Calculated properties

When Pd₆Ba₅Ge₆ (Im3̄m, cubic) is calculated with r2SCAN, the N_5d(EF) of Ba in states/(eV·Ba atom) is 0.50, the N_4d(EF) of Pd in states/(eV·Pd atom) is 0.18, the N_4s(EF) of Ge in states/(eV·Ge atom) is 0.008 and the N_4p(EF) of Ge in states/(eV·Ge atom) is 0.49.
When IrRu₂YB (P4/mmm, tetragonal) is calculated with r2SCAN, the L* is 72, the a* is 0.00, the b* coordinate in CIELAB colour space is -9 and the chroma C* is 9.
When CoMg₂La (Cmcm, orthorhombic) is calculated with r2SCAN, the mean Bader effective charge QB of La is 0.96 e, the mean Bader effective charge QB of Mg is 0.94 e and the mean Bader effective charge QB of Co is -2.85 e.
When HfPd6Ga (P4/mmm) is calculated with r2SCAN, the modulus of the gallium nuclear quadrupole coupling e²Qq/h is 0.685 MHz and the frequency of the uppermost Ga NQR line is 0.342 MHz.
When TiV6W5 (Immm) is calculated with r2SCAN, the nearest-neighbour V–W distance is 2.64 Å and the nearest-neighbour Ti–V distance is 2.68 Å.
When Fe₂BaAsP (I4mm, tetragonal) is calculated with r2SCAN, the average Bader volume of Ba is 26.0 Å3, the average Bader volume of Fe is 12.8 Å3, the average Bader volume of As is 26.3 Å3 and the average Bader volume of P is 24.2 Å3.
We ran r2SCAN on C40 VGe2 (P6422) and found that its bulk modulus is 145 GPa.
We ran r²SCAN+rVV10 on RhLa₂Te (P2₁/m, monoclinic) and found that its electronic density of states N(EF) with SO coupling is 0.47 per eV per atom.